DFT results

A Ru interstitial in Nb (niobium) (space group Im-3m) was studied in r²SCAN (remark: not checked against measurements), where its solution energy (against bulk Ru) equals 2.27 eV.
I trapped at a vacancy of Ti in TiN (space group Fm-3m) (I next to 6 N and 4 Ti, including the vacancy's formation, I taken from HI with release of H2, removed Ti referred to the pure element) was studied in r2SCAN+rVV10 on rescaled r2SCAN geometries (remark: not checked against measurements), where its solution energy (without zero-point energy) equals 13.19 eV and its solution energy (with zero-point energy from r2SCAN) equals 13.22 eV.
Within r2SCAN+rVV10 on r2SCAN geometries, atomic Cu incorporated interstitially in silicon-rich a-SiN:H ([H] = 13 at.%) (charge -1, Fermi level at mid-gap, mean over cells' lowest sites) (remark: not checked against measurements; the glass is a bond-switching model; the guest binds to a flaw of the glass in some cells) is found to have a solution energy (against bulk Cu) of 1.70 eV and a solution energy (against a free Cu atom) of -2.43 eV.
One CO molecule in amorphous SiOC (9 at.% C, no H, modeled as Si₄₂C₁₀O₆₄) (at one cell's lowest site, centred 3.41 Å from the nearest atom of the undisturbed glass, closest contact O to O 3.17 Å) was studied in PBE0-D3(BJ) on r2SCAN+rVV10 geometries (remark: not checked against measurements; the glass is a bond-switching model; for the intact gas, which may also react with the glass), where its solution energy (from the free gas, negative if bound) equals -0.37 eV.
Within HSE06 on r2SCAN geometries, an interstitial Zn atom in fluorinated silicate glass (SiOF) containing 7% F (charge +1, Fermi level at mid-gap, mean over cells' lowest sites) (remark: not checked against measurements; the glass is a bond-switching model) is found to have a solution energy (against a free Zn atom) of 0.72 eV.
Within PBEsol on r2SCAN geometries, Si substituting for W in W₂C (ditungsten carbide) (space group P-31m) (remark: not checked against measurements) is found to have a solution energy (against bulk Si and bulk W) of 1.76 eV.
an added Ge atom in a-SiN:H (H content 20 at.%) (charge +4, Fermi level at mid-gap, mean over cells' lowest sites) was studied in r²SCAN (remark: not checked against measurements; the glass is a bond-switching model; the guest binds to a flaw of the glass in some cells), where its solution energy (against bulk Ge) equals 8.91 eV and its solution energy (against a free Ge atom) equals 5.04 eV.
One HF molecule in SiBCN (amorphous, 8 at% H, model formula Si₂₈B₂₄N₅₄C₈H₁₀) (at one cell's lowest site, centred 2.58 Å from the nearest atom of the undisturbed glass, closest contact H to N 1.60 Å) was studied in r2SCAN on r2SCAN+rVV10 geometries (remark: not checked against measurements; the glass is a bond-switching model; for the intact gas, which may also react with the glass), where its solution energy (from the free gas, negative if bound) equals -0.70 eV.
Cu substituting for C in TaC (tantalum carbide) (space group Fm-3m) (rich limits set by the pure elements or spontaneous vacancies, ignoring other compounds) was studied in r²SCAN (remark: not checked against measurements), where its solution energy (Ta-rich, Cu from bulk Cu) equals 2.76 eV and its solution energy (C-rich, Cu from bulk Cu) equals 3.39 eV.
Within r²SCAN, amorphous MgSiO₃ with one added Ru atom (charge +2, Fermi level at mid-gap, mean over cells' lowest sites) (remark: not checked against measurements; a learned potential made the glass; the glass settled further in some cells) is found to have a solution energy (against bulk Ru) of 4.14 eV and a solution energy (against a free Ru atom) of -2.13 eV.
an interstitial Co atom in fluorinated silicate glass (SiOF) containing 7% F (charge -1, Fermi level at mid-gap, mean over cells' lowest sites) was studied in HSE06 on r2SCAN geometries (remark: not checked against measurements; the glass is a bond-switching model), where its solution energy (against a free Co atom) equals 1.59 eV.
One HCl molecule in densified amorphous SiO₂ network (at one cell's lowest site, centred 2.78 Å from the nearest atom of the undisturbed glass, closest contact H to O 1.84 Å) was studied in PBE0-D3(BJ) on r2SCAN+rVV10 geometries (remark: not checked against measurements; the glass is a bond-switching model; for the intact gas, which may also react with the glass), where its solution energy (from the free gas, negative if bound) equals 0.05 eV.
A substitutional Ti impurity in Ru (ruthenium) (space group P6₃/mmc) was studied in optB86b-vdW on r2SCAN geometries (remark: not checked against measurements), where its solution energy (against bulk Ti) equals -1.10 eV.
Co substituting for N in NbN (niobium nitride) (space group P-6m2) (rich limits set by the pure elements or spontaneous vacancies, ignoring other compounds) was studied in r²SCAN (remark: not checked against measurements), where its solution energy (Nb-rich, Co from bulk Co) equals 5.27 eV and its solution energy (N-rich, Co from bulk Co) equals 7.93 eV.
One H2 molecule in amorphous phase of AlN (at one cell's lowest site, centred 2.25 Å from the nearest atom of the undisturbed glass, closest contact H to N 2.01 Å) was studied in rev-vdW-DF2 on r2SCAN+rVV10 geometries (remark: not checked against measurements; a learned potential made the glass; for the intact gas, which may also react with the glass), where its solution energy (from the free gas, negative if bound) equals 0.61 eV.
An O interstitial in Ir (iridium) (space group Fm-3m) (most stable site, O next to 4 Ir, O taken from H2O with release of H2) was studied in RPBE on rescaled r2SCAN geometries (remark: the same calculation in r2SCAN missed its lab check on heats of solution), where its solution energy (without zero-point energy) equals 4.95 eV and its solution energy (with zero-point energy from r2SCAN) equals 4.79 eV.